Simulation summary

crystal; symmetry; case; theory; theoretical minimum direct band gap [eV]
PtS6Se2Sn3; P3m1, trigonal; +2.4% [11-20] uniaxial strain; HSE06+D3(BJ); 1.967